ωB97X-D3(BJ) predicts that gaseous WCp(CO)2⁻ (triplet, anion of: dicarbonyl(cyclopentadienyl)tungsten) (remark: a ground state's spin is unsure) has a lowest Hirshfeld spin population on one carbonyl ligand of 0.21 and a highest Hirshfeld spin population on one carbonyl ligand of 0.41.